First-principles data

GGA-PBEsol run on TaSrO3 [#221], on the lattice of BaTaO3 finished: average nearest-neighbor distance ⟨dNN⟩ = 2.211 Å, mean Sr-site bond distance (CN = 12) = 2.887 Å
PET-OMat-S (machine-learned potential) run on Ta3VSi4 [#47] finished: K0 = 168 GPa
GGA-PBEsol run on TiSiO4 [F-43m] finished: Voigt–Reuss–Hill shear modulus = 25.86 GPa, Young's modulus (Voigt–Reuss–Hill average) = 72.25 GPa, elastic constant C11 = 139.9 GPa, elastic constant C12 = 105.6 GPa, elastic constant C44 = 34.04 GPa
PET-OMAD-S (machine-learned potential) run on TiHfN2 [#123] finished: formation enthalpy = -1.9 eV/atom
HSE run on NbF5 [I4/m] finished: calculated bandgap = 6.5 eV
GGA-PBEsol run on VTaTiSi6 [#3], -1% biaxial strain in the (001) plane finished: calculated bandgap = 0.0 eV
GGA-PBE run on InBNP [P3m1] (remark: without LO-TO splitting) finished: ω_max(Γ) = 905 cm^-1
SCAN run on Nb2LiKO6 [#160], +0.8% biaxial strain in the (0001) plane finished: effective mass of electrons = 1.86 mₑ
r²SCAN run on ZnCdS2 [#156], -4.5% biaxial strain in the (0001) plane, other dimensions held finished: calculated bandgap = 1.8 eV
MACE-MPA-0 (machine-learned potential) run on Ti2ZrHfO8 [#89], -4.5% uniaxial strain along [110], other dimensions held finished: E(ε) − E(0) = 20.97 meV per atom, uniaxial stress (tension positive) = -14.61 GPa
LDA run on Zr3HfC2N2 [#8], -1.5% biaxial strain in the (001) plane finished: a-axis length = 10.56 Å, b-axis lattice constant = 3.184 Å, cell length c = 5.642 Å, theoretical density = 8.966 g/cm³, average nearest-neighbor distance ⟨dNN⟩ = 2.248 Å, shortest C–neighbor distance in the first coordination shell = 2.234 Å
PET-OMat-S (machine-learned potential) run on Ni3Co2Si10 [#139] finished: elastic constant C44 = 62.99 GPa